Computed values

Q: What does DFT-r2SCAN give for Sb on Cu's site at the top of the slip by 1/6[11-2] on (111) in Cu in Fm-3m?
A: The QTAIM charge of Sb in the site adjacent to the fault plane is 0.08 e, the d_min(Sb–X) at the site nearest the fault plane, X = any neighboring atom is 2.576 Å, the QTAIM charge of Sb at a site remote from the fault is 0.08 e, the shortest interatomic distance to Sb at a site far from the fault is 2.606 Å and the V_rel (far from the fault) is 11.5 Å³.

Task: estimate the r2SCAN+rVV10 result for triethylaluminium adsorbed on a full inhibitor layer of (dimethylamino)trimethylsilane (bound by SiMe3(NMe2) + H* → SiC3H9* + C2H7N; 2.8 per nm²), less one molecule per cell, on a-SiO2 (4.1 OH/nm²) (in-plane cell area 1.45 nm²) (remark: one patch of a glass that a learned potential made; the slab has a lower form).
Answer: shortest distance from the molecule's Al to the surface's O 2.05 Å, precursor Al height above the top non-hydrogen atom of the undisturbed layer -0.2 Å and Bader charge of the adsorbate 0.03 e

Q: What does PBE0-D3(BJ) give for the gas-phase reaction Si(NSi2H6)(OMe)3 → Si(OMe)3 + NSi2H6 (NSi2H6: disilylamido)?
A: The reactant Si-N distance to the leaving group is 1.712 Å, the total Wiberg-Mayer bond order to the leaving ligand is 0.80, the relaxed force constant of the cleaved bond, before cleavage is 412 N/m, the net Bader charge on the leaving group in the reactant is -0.78 e and the vertical bond dissociation energy, electronic energy only is 524 kJ/mol.

Q: What does DFT-PBEsol give for the band of the antisymmetric Si-C stretch of CH3 bonded to Si (mixed with the rock of CH3 bonded to Si; one mode per cell) at the reacting site after the step SiMe3(NMe2) → SiMe3* + NMe2* on bare AlN(10-10) (0.9 nm² per periodic cell) (remark: not checked against measurements; the product may have lower forms)?
A: The out-of-plane IR intensity per cell is 0.0 km/mol.

Task: estimate the r2SCAN ΔSCF on r2SCAN+rVV10 geometries result for a surface O atom (bonded to Mo of the adsorbate; 1.9 Å above the adsorbate-free surface's top heavy atom) beside reacted MoF6 (turned into F6MoO (with O from the slab, on In and Zn)) on a-InGaZnO4 (6.9 OH/nm²) (adsorption density 0.86 nm⁻²) (remark: its lab check passed, but had no case like this; one small patch, and a learned potential made the glass; the surface is metastable, as it has a lower form; other products may be lower).
Answer: initial-state O 1s chemical shift referenced to the substrate signal 2.20 eV

Task: estimate the DFT-PBEsol result for wurtzite AlN with Si on 12.5% of the cation sites and compensating vacancies on 4.17% of the cation sites (stress-free, one quasi-random Al40Si6N48 cell, single domain) (remark: not checked against measurements).
Answer: elastic stiffness C11 359 GPa, elastic stiffness C12 127 GPa, elastic stiffness C13 100 GPa, elastic stiffness C33 331 GPa and elastic stiffness C44 106 GPa

Task: estimate the DFT-r2SCAN result for an O atom (bonded to 3 Ga; 4.00 Å from the defect) at interstitial H (charge -1; as H on metal; nearest metals Zn at 1.7 Å, Ga at 1.7 Å, Zn at 3.1 Å, Ga at 3.2 Å and Zn at 3.2 Å) in amorphous gallium zinc oxide with an atomic Ga:Zn ratio of 5:1 (remark: not checked against measurements; a learned potential made the glass; usually not the lowest form at this charge; includes a lasting rearrangement of the glass; without the cell's charged background, about 0.2 eV higher per unit of positive charge; with the core hole its sign may differ).
Answer: initial-state contribution to the O 1s binding energy shift from the average over O atoms in the defect-free film 0.52 eV and ΔE_B(O 1s, initial state) with respect to the same site in the defect-free cell -0.05 eV

Q: What does detailed balance with unit sticking on rev-vdW-DF2 give for SiHCl3* on Si-terminated t-WSi2(112) (remark: this method missed its lab check on binding energies)?
A: The log10(k_des/s⁻¹) at 200 °C is 12.3, the log10(k_des/s⁻¹) at 300 °C is 12.8 and the log10(k_des/s⁻¹) at 400 °C is 13.2.

Q: What does transition-state theory on RPBE with PBEsol's prefactor give for one Rh adatom on Rh(111) with substitutional Mn at x = 0.25 in the first atomic layer (remark: not checked against measurements; the added element's arrangement is assumed; only a scale, as the barrier is under 3 kT)?
A: The k_hop per path along the easiest direction (T = 25 °C) is 1e+11 s⁻¹, the k_hop per path along the easiest direction (T = 100 °C) is 1.8e+11 s⁻¹, the k_hop per path along the easiest direction (T = 250 °C) is 3.4e+11 s⁻¹ and the k_hop per path along the easiest direction (T = 400 °C) is 5e+11 s⁻¹.

Task: estimate the transition-state theory on r2SCAN+rVV10 (no better than guessing on published processes) result for the initial uptake of bis(acetylacetonato)dicarbonylruthenium with no inhibitor on native molybdenum oxide, modeled as amorphous MoO3 with 4.1 OH groups per nm², compared with amorphous SiO2 with 4.1 OH groups per nm² (p_precursor = 10 Pa) (remark: this method missed its lab check on sticking probabilities; first steps on ideal surfaces, not a film's selectivity; one patch of a glass that a learned potential made; the slab has a lower form; this approach missed its lab check on selectivity; uptake on SiO2 is rough; uptake on oxidised Mo is rough).
Answer: log₁₀ of the uptake-rate ratio of oxidized Mo to SiO2 at 250 °C 6.9 and log₁₀ of the uptake-rate ratio of oxidized Mo to SiO2 at 350 °C 4.8

Q: What does ωB97X-D3(BJ) give for gaseous TaHF3 (name: trifluorohydridotantalum)?
A: The lowest spin population on an individual fluorine atom from Hirshfeld analysis is 0.02 and the highest Hirshfeld-partitioned spin population at a single F center is 0.05.

Task: estimate the transition-state theory on rev-vdW-DF2//r2SCAN+rVV10 result for the reaction [CH3S]* + Hf(NMe2)4 → NMe2* + [CH3S]Hf(NMe2)3 (Hf(NMe2)4 = tetrakis(dimethylamido)hafnium) at a full inhibitor layer of methanethiol (bound by MeSH → CH3S* + ½ H2; 6.3 per nm²) on Ru(0001) (clean surface) (10 Pa gas pressure, 1.57 nm² cell) (remark: not checked against measurements; with estimated vibrations).
Answer: log10 of the rate constant from the adsorbed state in s⁻¹ at 250 °C -14.9